When vacancy-ordered double perovskite Cl6Rb2Sn (+3% [110] uniaxial strain) is calculated with DFT-PBEsol, the ε(0) is 8.4.
We ran DFT-r2SCAN on NaSnP in P63mc (+3% biaxial strain in the (10-10) plane) and found that its ε(0) is 14.5.
When AlGaN2 in P3m1 (+0.75% (11-20) biaxial strain) is calculated with DFT-PBE, the ε(0) is 9.8.
When Mg2S6TiZr in R3 is calculated with DFT-PBE, the ε(0) is 35.9.
When CaO6Sc2Ti in Imm2 is calculated with DFT-PBEsol, the ε(0) is 28.3.
We ran DFT-r2SCAN on SSeZn2 in R3m and found that its ε(0) is 9.0.
We ran DFT-PBEsol on HgF2 in Fm-3m (at 10 GPa) (remark: doubtful) and found that its ε(0) is 8.5.
When GaO6Sc3 in R3 is calculated with DFT-PBEsol, the ε(0) is 19.4.
When InLiO2 in I41/amd (+3% biaxial strain in (001), no Poisson relaxation) is calculated with DFT-PBEsol, the ε(0) is 32.9.
In experiments on HfO2 (phase not stated), the static permittivity is 25 (298 K). We ran DFT-PBEsol on rutile HfO2 in P42/mnm (remark: doubtful) and found that its ε(0) is 26.1.
We ran DFT-PBEsol on ScInN2 in Pmn21 (+1.6% uniaxial strain along [001]) and found that its ε(0) is 12.5.
We ran DFT-PBEsol on BaF4Sr in R-3m and found that its ε(0) is 8.0.